Q: What does r2SCAN and r2SCAN+rVV10 give for K2CaZr(C2O4)4·8H2O [I-4, #82]?
A: The static εr is 5.1.

Task: estimate the r2SCAN and HSE06 result for La3CuO6 (lanthanum copper oxide) [Cmc21, #36] (remark: signs depend on the cell's orientation).
Answer: piezoelectric constant d15 2.1 pC/N, piezoelectric constant d24 1.4 pC/N, piezoelectric constant d31 -0.7 pC/N, piezoelectric constant d32 -2.5 pC/N and piezoelectric constant d33 0.6 pC/N

Task: estimate the r2SCAN+rVV10 result for SrGe2S5 [Fd-3m, #227] (remark: has imaginary modes; without LO-TO splitting).
Answer: highest-frequency Γ mode without LO–TO splitting 479 cm^-1

Q: What does DFT-r2SCAN give for the Ca-Ni-Ga compound CaNiGa2 [Cmcm, #63]?
A: The pressure coefficient dω/dp of the highest optical phonon is 3.3 cm-1/GPa, the mode Grüneisen parameter γ of the highest optical phonon is 0.90, the lowest mode gamma of vibrations at 50 cm-1 or higher is 0.3 and the B is 63 GPa.

Task: estimate the HSE06 + SOC result for electrons in CdGeN2 [I-42d].
Answer: Seebeck coefficient S at T = 300 K and doping concentration 1e+18 cm⁻³ -272 μV K⁻¹, Seebeck coefficient S at T = 300 K and doping concentration 1e+19 cm⁻³ -106 μV K⁻¹ and Seebeck coefficient S at T = 300 K and doping concentration 1e+20 cm⁻³ -28 μV K⁻¹

Q: What does r2SCAN + SOC give for InAlP2 [P-4m2]?
A: The undoped electrical conductivity over relaxation time along the a axis at 900 K is 6.6e-05 ×10¹⁸ per Ω m s and the ratio of c-axis electrical conductivity to relaxation time at 900 K without doping is 8.1e-05 ×10¹⁸ per Ω m s.

Q: What does r2SCAN+U and HSE06 give for LiMnBO3 [P-6]?
A: The highest polar longitudinal optical phonon frequency is 1379 cm^-1.

Task: estimate the DFT-r2SCAN result for β-TiCu3 (temp. 300 K) (remark: metallic, and in good metals electrons carry most of the heat; the lattice part leaves out scattering by electrons, so may be too high).
Answer: electronic contribution to the thermal conductivity at 300 K (Wiedemann–Franz law) 26 W/(m·K), lattice thermal conductivity κL in the a direction 6.6 W/(m·K), lattice contribution to the b-axis thermal conductivity 5.6 W/(m·K) and κph ∥ c 6.1 W/(m·K)

Q: What does DFT-r2SCAN give for Zn2Si2As3P [C2, #5] (temp. 600 K)?
A: The lattice thermal conductivity κL of an individual 100 nm crystallite along the a axis is 3.9 W/(m·K), the lattice contribution to the thermal conductivity along b within one grain of size 100 nm is 4.4 W/(m·K) and the intragrain lattice thermal conductivity along c for a grain size of 100 nm is 4.3 W/(m·K).

Q: What does DFT-r2SCAN give for Mg8Pt4B (magnesium platinum boride) [Fd-3m, #227]?
A: The Mg-projected mean phonon frequency is 224 cm^-1, the Pt-projected mean phonon frequency is 91 cm^-1 and the B-projected mean phonon frequency is 482 cm^-1.

Q: What does DFT-r2SCAN give for KNaSiF6 [Pnma, #62]?
A: The calculated smallest valence-to-conduction band separation at the same k-point is 8.25 eV.

Q: What does r2SCAN + SOC give for holes in SrGeF6 [Fm-3m, #225] (remark: The holes are so heavy that they may hop rather than move in bands, which the calculation assumes)?
A: The maximum PF/τ at 300 K is 19 ×10¹⁰ W/(m K² s), the maximum PF/τ at 600 K is 19 ×10¹⁰ W/(m K² s) and the maximum PF/τ at 900 K is 17 ×10¹⁰ W/(m K² s).